Computed values

* zinc-blende Si0.5Ge0.5, F–Sn complex (F_{i}–Sn_{Ge}), ordered alloy phase: HSE06 (+/-) thermodynamic transition level above the valence band edge 0.38 eV, (+/-) thermodynamic transition level below the conduction band edge 0.71 eV